We ran RPBE//r²SCAN+rVV10 on the reaction TiCl4 → TiCl3* + Cl* (dissociative adsorption) on clean W(110) (1.13 nm² cell) (remark: not checked against measurements) and found that its reaction energy ΔE, separated reactants → product, at the most favorable site found is -1.79 eV. When the aqueous-phase reaction of F⁻ with SiH₂(OH)-Si(SiH₃)₃ (Si cluster model) that breaks the Si-Si bond (3 further explicit waters, etchant at 1 mol/L, associative path) is calculated with ωB97M-V/SMD//B3LYP-D4 (remark: this method missed its lab check; B3LYP-D4 and ωB97M-V disagree, so the saddle may be misplaced), the activation free energy at 25 °C (largest rise from the reactants or any earlier minimum) is 43.0 kJ mol⁻¹, the log10(k_Eyring/s⁻¹) per bond at 25 °C with 1 mol/L etchant is 5.3 and the log_10 of the second-order transition-state theory rate constant per bond in M⁻¹ s⁻¹ (25 °C, dilute limit) is 5.3. When Mo(C₆H₆)₂ on a-SiO₂ with 4.1 F per nm² (coverage 0.69 per nm², intact) is calculated with RPBE-D3//r²SCAN+rVV10 (remark: not checked against measurements; one small patch, and a learned potential made the glass; the surface is metastable, as it has a lower form), the E_ads (negative for stable adsorption) is -0.55 eV. We ran rev-vdW-DF2 on the C₂H₂* + O* → CHC* + OH* step on the (0001) surface of Ru (remark: not checked against measurements) and found that its Δ_rE for separately adsorbed species is 0.66 eV. When O-deficient antipolar orthorhombic (Pbca) Hf₀.₇₅Zr₀.₂₅O₂ with 1.56% of the O sites vacant, uncompensated (stress-free, one quasi-random Hf24Zr8O63 cell) is calculated with DFT-r2SCAN (remark: not checked against measurements), the ΔE relative to the polar Pca2_1 phase is -14.6 meV per formula unit. We ran r²SCAN+rVV10 on a C atom (bonded to H, O and C, and to Mo of the surface) of intact adsorbed benzaldehyde on Mo(110), with half a layer of O in threefold hollows (2×1) (coverage 0.89 per nm²) and found that its r(C-H) is 1.09 Å, its r(C-O) is 1.41 Å, its bond distance R(C–C) is 1.48 Å, its d(C–Mo_surf) is 2.25 Å and its height z (z = 0 at the top heavy atom of the adsorbate-free surface) is 0.9 Å. We ran DFT-PBEsol on an interstitial hydrogen atom in a metal–insulator–metal structure of orthorhombic Hf₀.₅Zr₀.₅O₂ and W(001) electrodes (3.0 Å inside the electrode from interface 1, 7.5×10¹³ per cm²) (remark: one site in one model; the oxide holds a little charge at the Fermi level; only its sign was checked against measurements) and found that its electron barrier shift (positive for an increase in effective work function) is 0.00 eV. We ran RPBE on 5-atom nickel cluster on the (111) surface of copper (unreacted with the surface) (remark: the same calculation in r2SCAN+rVV10 missed its lab check) and found that its energy of the heaped or upright form less the flat-lying form is 0.15 eV. When the gas-phase dissociative ionization e⁻ + Ru(PhEt)(C4H6) → Ru(PhEt)⁺ + 1,3-C4H6 + 2 e⁻ (PhEt: ethylbenzene, ligand: butadiene) is calculated with ωB97M-V//ωB97X-D3(BJ) (remark: not checked against measurements), the thermodynamic threshold energy at 0 K is 9.40 eV. When an isolated pair of neutral Rh and Re atoms (lowest electronic state found, spin-unrestricted) is calculated with scalar-relativistic r²SCAN (remark: spin-contaminated, so the true ground state's may differ), the difference between the numbers of majority- and minority-spin electrons at 0.8 Å is 4, the difference between the numbers of majority- and minority-spin electrons at 2 Å is 4 and the difference between the numbers of majority- and minority-spin electrons at 2.2 Å is 4. We ran LAK on r²SCAN+rVV10 geometries on 2H-WS2 (P63/mmc) with As on 6.25% of the S sites (2.3×10²¹ cm⁻³) (bulk layered crystal, periodic array of neutral dopants, at the undoped r2SCAN+rVV10 lattice, no spin-orbit coupling) (remark: not checked against measurements) and found that its Fermi level depth below the valence band maximum (undoped host, rigid-band approximation, same hole concentration) is 0.759 eV and its rigid-band density of states at the Fermi level of the undoped host at the same hole concentration is 9.1e+21 per eV per cm³. When a Ga atom (neighbours O at 1.86, 1.87, 1.88 and 1.89 Å; nearest metal Ga at 3.12 Å; 2.38 Å from the defect) at interstitial H (charge 0; as unbonded H; nearest metals Ga at 2.4 Å, Ga at 2.7 Å, Ga at 2.8 Å, Ga at 2.9 Å and Ga at 3.0 Å) in Ga₂O₃ in the amorphous phase is calculated with LAK on r²SCAN geometries (remark: a learned potential made the glass; the isotropic part lacks core polarization; this form is never the stable one in HSE06), the isotropic ⁶⁹Ga hyperfine interaction A_iso is -57.1 MHz, the smallest-magnitude principal value of the ⁶⁹Ga hyperfine tensor is -52.6 MHz, the intermediate-magnitude ⁶⁹Ga A-tensor principal component is -59.0 MHz and the ⁶⁹Ga hyperfine coupling A_zz (largest-magnitude principal value) is -59.7 MHz. When water attack on cluster-modeled MoO₃ (MoO₂(OH)-OMoO₂OH) with Mo-O bond rupture in aqueous solution (3 further explicit waters, in pure water, hydrolysis) is calculated with ωB97M-V/C-PCM//B3LYP-D4 (remark: this method missed its lab check; the change with temperature is unreliable; rough, as its top isn't a saddle; the metal has fewer neighbors than in many solids, so may react far more easily than its film; the metal may hold too few waters; ωB97M-V's barriers on metals are below measured ones; forms with a further bridge, which can be much lower, were left out), the log10 of the Eyring rate constant per bond (s⁻¹) in pure water at 80 °C is 6.1 and the log10 of the Eyring rate constant per bond (s⁻¹) in pure water at 160 °C is 5.4. Experiment gives Ti (phase not stated) a mean surface energy of 1.69 J/m² (at the melting point). We ran DFT-PBEsol on the (0001) Ti surface in #194 (unreconstructed) (remark: not checked against measurements) and found that its surface energy per unit area is 2.17 J/m². We ran r²SCAN with semicore states on an O atom (bonded to 2 Ga and 1 Zn at 1.84 to 2.06 Å) in reduced-density amorphous InGaZnO₄ (ρ = 5.24 g cm⁻³) (defect-free, quenched sample 8) (remark: such values missed their lab check; a learned potential made the glass) and found that its C_Q (e²qQ/h) of ¹⁷O is 5.79 MHz. When the gas-phase reaction IrF3 → IrF2 + F is calculated with PBE0-D3(BJ) (remark: not checked against measurements), the bond dissociation enthalpy at 298 K is 301.8 kJ mol⁻¹ and the ΔrS(298 K, 1 bar) is 110 J/(mol K).